Ti(cyclo[CCHCHCHCH])(N(CH3)2)3 adsorbed on Al-terminated γ-TiAl(110) was studied in rev-vdW-DF2, where its shortest Ti-Al distance (adsorbate Ti, surface Al) equals 2.88 angstrom, its shortest N-Al distance (adsorbate N, surface Al) equals 2.00 angstrom, its shortest C-Al distance (adsorbate C, surface Al) equals 2.13 angstrom, its maximum Ti–N bond distance in the adsorbate equals 2.19 angstrom, its maximum C–N bond distance in the adsorbate equals 1.48 angstrom and its length of the Ti–C bond in the adsorbed state equals 2.10 angstrom. Ti(cyclo[CCHCHCHCHCH])(C6H6) adsorbed on Al-terminated Al3Ti(110) was studied in rev-vdW-DF2, where its shortest Ti-Al distance (adsorbate Ti, surface Al) equals 2.81 angstrom, its shortest adsorbate-surface Ti-Ti bond length equals 2.87 angstrom, its shortest C-Al distance (adsorbate C, surface Al) equals 2.07 angstrom, its maximum Ti–C bond distance in the adsorbate equals 2.43 angstrom and its longest C-C bond length in the adsorbate equals 1.44 angstrom.